DFT results

Within DFT (r2SCAN), N on the C site (site 3 of 8) in Ti₃Si₅C₈ (Pm) (1-in-16 replacement) is found to have an energy of substitution of -2.04 eV. La2Ni3PtGe4 (P-4m2) was studied in DFT-PBEsol, where its density of states N(E) averaged over approximately EF ± 0.4 eV equals 0.611 states/eV per atom. A neutral Y-site vacancy (next to 3 Ge and 3 Se) in Y₆Ge₂Se₃S (P1̄) (simulation box of 36 atoms) was studied in DFT (LDA), where its density of states N(E) averaged over approximately EF ± 0.4 eV equals 0.290 states/eV per atom. Ta on the Zr site (next to 3 S and 3 Se) in a sheet of Zr₂TiS₃Se₃ (1-in-6 replacement) was studied in r2SCAN+rVV10, where its work function equals 5.42 eV. Within DFT (r2SCAN), Mn₂FeNi (I4̄m2) (remark: doubtful) is found to have an elastic tensor component C11 of -20.22 GPa, an elastic tensor component C12 of 297.5 GPa, an elastic tensor component C13 of 114.9 GPa, an elastic tensor component C33 of 166.8 GPa and an elastic tensor component C44 of 79.85 GPa. Within DFT (r2SCAN), a (100) slab of TiPt₈ (I4/mmm) (slab thickness = 8.3 Å) is found to have a work function of 5.32 eV. Within DFT (LDA), a (110) slab of Y₅NiSe₄ (I4/m) (slab thickness = 12.6 Å) is found to have a work function of 3.48 eV. Within DFT-PBEsol, a (112̄0) slab of SrCu₂Sn (P6₃/mmc) (slab thickness = 8.8 Å) is found to have a density of states N(E) averaged over approximately EF ± 0.2 eV of 0.455 states/eV per atom.